Simulation summary

compound, space group, system, lab value, theory, remark, result
chalcopyrite-type zinc tin antimonide, -, +1.5% biaxial strain in the (110) plane, "unstrained ZnSnSb2 (chalcopyrite, I-42d): band gap = 0.4 eV (298 K)", r2SCAN, -, theoretical band-gap energy 0.00 eV
tetragonal ZrTa, #129, -, -, PET-OMAD-S (machine-learned potential), -, V/N 19.8 Å³ per atom
rhombohedral In3Al4P7, #160, -, -, PBEsol, -, V/N 22.5 Å³ per atom
monoclinic Rb2Li2ThO4, #12, "+2.25% biaxial strain in the (010) plane, other dimensions held", -, DSH, -, theoretical smallest direct gap 6.631 eV
orthorhombic TiS3 (titanium trisulfide), #63, -0.75% biaxial strain in the (010) plane, "unstrained TiS3 (P21/m): highest zone-centre phonon = 559 cm⁻¹ (Ag diatomic S-S stretch, Raman)", PET-MAD-S 1.6+D3(BJ) (machine-learned potential), without LO-TO splitting, highest-frequency Γ mode without LO–TO splitting 572 1/cm
monoclinic CdSbP, #5, +1.5% uniaxial strain along [100], -, HSE06, -, theoretical band-gap energy 0.66 eV
MoC, Cmcm, -, "MoC (NaCl type, Fm-3m): band gap = 0 eV (a metal, no gap)", LDA, -, theoretical band-gap energy 0.00 eV
monoclinic Cd2Sn2As2BiSb, #5, +1.2% uniaxial strain along [100], -, r2SCAN, without LO-TO splitting, highest-frequency Γ mode without LO–TO splitting 200 1/cm